First-principles data

Q: What does r²SCAN+D3(BJ)-ATM give for an ordered Hf₀.₅Zr₀.₅NbN₂(112̄0) slab (space group #156) (4.6 Å film)?
A: The density of states within about 0.2 eV of the Fermi energy is 0.579 states/eV per atom.

Task: estimate the DFT-PBEsol result for the (010) surface of FeIr3Zn2 (space group Cmmm) (6.3 Å film).
Answer: density of states within about 0.2 eV of the Fermi energy 0.979 states/eV per atom, DOS spin polarization near EF -8.06 % and maximum atom-resolved spin moment 2.955 μB

Task: estimate the DFT-HSE06 result for a Ti₆BP₂(101̄0) slab (space group #189) (22.6 Å film).
Answer: density of states within about 0.2 eV of the Fermi energy 0.399 states/eV per atom

Q: What does DFT-r2SCAN give for a Hf₃Zr₃GaSb₂(101̄0) slab (space group #189) (6.5 Å film)?
A: The density of states within about 0.2 eV of the Fermi energy is 1.113 states/eV per atom.

Task: estimate the DFT-PBEsol result for SnSi₃C (space group #44).
Answer: density of states within about 0.2 eV of the Fermi energy 0.139 states/eV per atom, arithmetic mean of the Voigt and Reuss shear moduli 53.87 GPa, Young's modulus E in the Hill approximation 137.8 GPa, ν_VRH 0.279, hardness (Vickers, empirical estimate) 8.134 GPa and polycrystalline P-wave velocity 6.687 km s⁻¹

Task: estimate the DFT-r2SCAN result for the (100) surface of SrPd2Al (space group Pmmn) (8.6 Å film).
Answer: density of states within about 0.2 eV of the Fermi energy 0.406 states/eV per atom

Q: What does DFT-PBEsol give for the (100) surface of PtCu3 (space group I4/mmm) (5.6 Å film)?
A: The density of states within about 0.2 eV of the Fermi energy is 0.372 states/eV per atom.

Q: What does vdW-DF2 give for SrCaZn2Sn2 (space group P3m1)?
A: The density of states within about 0.2 eV of the Fermi energy is 0.124 states/eV per atom.

Task: estimate the DFT (LDA) result for a V₅Ru₂(001) slab (space group #12) (13.1 Å film).
Answer: density of states within about 0.2 eV of the Fermi energy 0.908 states/eV per atom

Task: estimate the DFT-PBEsol result for V₂WSi₂ (space group #127).
Answer: density of states within about 0.2 eV of the Fermi energy 0.826 states/eV per atom, arithmetic mean of the Voigt and Reuss shear moduli 119.9 GPa, Young's modulus E in the Hill approximation 305.1 GPa, second-order elastic constant C11 397.0 GPa, second-order elastic constant C12 187.6 GPa and second-order elastic constant C13 145.1 GPa

Q: What does r²SCAN+D3(BJ)+SOC give for an Ir₂CuAl₄(101̄1) slab (space group #166) (10.8 Å film)?
A: The density of states within about 0.2 eV of the Fermi energy is 0.354 states/eV per atom.

Task: estimate the DFT-PBEsol result for a thin (001)-oriented layer of In₂Se (about 9 Å thick, with Tl for the outermost In).
Answer: density of states within about 0.2 eV of the Fermi energy 0.223 states/eV per atom

Q: What does DFT-HSE06 give for a MnCo₄(110) slab (space group #87) (7.7 Å film)?
A: The density of states within about 0.2 eV of the Fermi energy is 0.264 states/eV per atom, the DOS spin polarization near EF is -9.54 % and the maximum atom-resolved spin moment is 3.925 μB.

Q: What does HSE12s give for the (11-20) surface of ScHfN2 (space group R-3m) (6.3 Å film) (remark: doubtful)?
A: The density of states within about 0.2 eV of the Fermi energy is 0.567 states/eV per atom.

Task: estimate the DFT-HSE06 result for an ordered Ti₂In₀.₅Ga₀.₅(110) slab (space group #12) (11.4 Å film).
Answer: density of states within about 0.2 eV of the Fermi energy 0.548 states/eV per atom

Q: What does DFT-HSE06 give for a Sc₅Rh₆Ga(001) slab (space group #71) (6.7 Å film)?
A: The density of states within about 0.2 eV of the Fermi energy is 0.450 states/eV per atom.

Task: estimate the WC result for a ZrNiAuAl(101̄0) slab (space group #164) (11.0 Å film).
Answer: density of states within about 0.2 eV of the Fermi energy 0.634 states/eV per atom

Task: estimate the DFT (LDA) result for a thin (100)-oriented layer of Au₄Ag₅In (about 7 Å thick (on the ordered crystal's own axes)) (remark: doubtful).
Answer: density of states within about 0.2 eV of the Fermi energy 0.232 states/eV per atom

Task: estimate the GAM result for Cr5Mn (space group C2/m).
Answer: density of states within about 0.2 eV of the Fermi energy 1.018 states/eV per atom

Q: What does HISS give for a Pt₂Pd₇(112̄0) slab (space group #162) (7.1 Å film)?
A: The density of states within about 0.2 eV of the Fermi energy is 0.838 states/eV per atom.

Q: What does BLYP give for an YPt₂Ge(001) slab (space group #62) (8.3 Å film) (remark: doubtful)?
A: The density of states within about 0.2 eV of the Fermi energy is 0.411 states/eV per atom.

Task: estimate the DFT-r2SCAN result for ScHfIr2 (space group I4/mmm).
Answer: density of states within about 0.2 eV of the Fermi energy 0.415 states/eV per atom and average Fermi velocity 5.750 10⁵ m/s

Q: What does DFT (LDA) give for Pd₂B (space group #58)?
A: The density of states within about 0.2 eV of the Fermi energy is 0.283 states/eV per atom.

Task: estimate the DFT-HSE06 result for Ta₂VW₃ (space group #123).
Answer: density of states within about 0.2 eV of the Fermi energy 0.681 states/eV per atom

Q: What does DFT (LDA) give for a Ru₂RhCoAl₄(112̄0) slab (space group #160) (8.3 Å film)?
A: The density of states within about 0.2 eV of the Fermi energy is 0.841 states/eV per atom.

Task: estimate the DFT-HSE06 result for NbRu3Ge2 (space group P4/mmm).
Answer: density of states within about 0.2 eV of the Fermi energy 0.458 states/eV per atom

Q: What does DFT-HSE06 give for IrPdSi₂ (space group #11)?
A: The density of states within about 0.2 eV of the Fermi energy is 0.138 states/eV per atom.

Q: What does MGGAC give for a SrRhGe₃(100) slab (space group #107) (6.6 Å film)?
A: The density of states within about 0.2 eV of the Fermi energy is 0.459 states/eV per atom.

Task: estimate the DFT-PBEsol result for a Nb₄NiInC₂(112̄0) slab (space group #187) (7.8 Å film).
Answer: density of states within about 0.2 eV of the Fermi energy 0.575 states/eV per atom

Task: estimate the r²SCAN+D3(BJ)-ATM result for Zr2InAl (space group I-4m2).
Answer: density of states within about 0.2 eV of the Fermi energy 0.501 states/eV per atom and average Fermi velocity 3.247 10⁵ m/s

Task: estimate the DFT-r2SCAN result for an Y₂ZrP₃(100) slab (space group #139) (9.7 Å film).
Answer: density of states within about 0.2 eV of the Fermi energy 0.253 states/eV per atom

Q: What does MS1 give for a thin (0001)-oriented layer of Rh₂Pd₃ (about 11 Å thick ({111} on the underlying cubic axes))?
A: The density of states within about 0.2 eV of the Fermi energy is 2.081 states/eV per atom.